{"formula": "MgHfTi", "sg": "P4/nmm", "xc": "DFT-r2SCAN", "cell volume per atom [Å³ per atom]": 20.7}
{"formula": "LaZn4Ge3", "sg": "P4/mmm", "xc": "DFT-r2SCAN", "cell volume per atom [Å³ per atom]": 19.0}
{"formula": "Pd6GeAs2", "sg": "P-62m, No. 189", "xc": "DFT-r2SCAN", "germanium electric field gradient (Vzz) [×10²¹ V/m²]": -1.88, "EFG asymmetry (Ge)": 0.00, "size of the Ge NMR quadrupolar coupling CQ [MHz]": 8.92, "max. NQR freq. (Ge) [MHz]": 1.49, "arsenic electric field gradient (Vzz) [×10²¹ V/m²]": 5.66, "EFG asymmetry (As)": 0.00}
{"formula": "PdCu4Sb", "sg": "F-43m, No. 216", "xc": "DFT-r2SCAN", "Drude plasma energy ħΩ_p [eV]": 5.92, "r.m.s. Fermi speed [×10⁵ m/s]": 7.09, "product of electrical resistivity ρ and carrier mean free path λ [×10⁻¹⁶ Ω m²]": 10.3}